Co4 Ga1 [#87], (001)-plane biaxial strain: -1.2% by r2SCAN → DOS within ~0.2 eV of EF 0.659 states/eV per atom, spin polarization P close to the Fermi level -53.98 %, max. atomic spin moment ms 1.760 μ_B
RhPdNi2Ge2 [P4mm], +1.5% uniaxial strain along [100], other dimensions held by r2SCAN → DOS within ~0.2 eV of EF 0.393 states/eV per atom, E(ε) − E(0) 2.035 meV per atom, uniaxial normal stress (compression negative) 3.472 GPa
Cr5 V3 [#123] by optB86b-vdW → DOS within ~0.2 eV of EF 0.622 states/eV per atom
La2PdNiSb2 [P-6m2] by r2SCAN → DOS within ~0.2 eV of EF 0.416 states/eV per atom
bcc elemental iron [#229] by LDA → DOS within ~0.2 eV of EF 0.985 states/eV per atom, average vF 4.256 10⁵ m/s, spin polarization P close to the Fermi level 36.56 %, max. atomic spin moment ms 2.014 μ_B, E_MCA (positive: easy axis, negative: easy plane) 0.000 meV per atom, magnetocrystalline anisotropy energy density (positive for an easy axis) 0.000 MJ/m³; vs lab value: ordered moment 2.175 μB (α, for Fe, 300 K, spin moment), magnetic anisotropy constant 0.047 MJ/m³ (298 K, K1)
YZnAl [P63/mmc], -3.6% biaxial strain in the (0001) plane by SG4 (remark: doubtful: the average over energy may be far from the value at the Fermi level itself, and can even change the other way) → DOS within ~0.2 eV of EF 0.565 states/eV per atom
TiRuNi3Al3 [Amm2] by MS0 → DOS within ~0.2 eV of EF 0.611 states/eV per atom
Au3 Bi1 [#59] by PBEsol → DOS within ~0.2 eV of EF 0.418 states/eV per atom
Hf2 La1 Mg3 [#123] by WC (remark: doubtful) → DOS within ~0.2 eV of EF 1.064 states/eV per atom
B5N4Sb [Imm2], on the lattice of B5N4As by r2SCAN → DOS within ~0.2 eV of EF 0.101 states/eV per atom
In1 Mn1 Pd6 [#123] by PBEsol → DOS within ~0.2 eV of EF 0.865 states/eV per atom, spin polarization P close to the Fermi level 1.28 %, max. atomic spin moment ms 3.722 μ_B, E_MCA (positive: easy axis, negative: easy plane) 0.001 meV per atom, magnetocrystalline anisotropy energy density (positive for an easy axis) 0.014 MJ/m³, orbital contribution to the magnetic moment of the most magnetic element 0.013 μ_B
PuS [P63/mmc], started as NiAs type by PBEsol → DOS within ~0.2 eV of EF 2.808 states/eV per atom, average vF 0.838 10⁵ m/s, spin polarization P close to the Fermi level 87.63 %, max. atomic spin moment ms 5.383 μ_B, ΔE (vs. Pm-3m phase) -57.04 meV per atom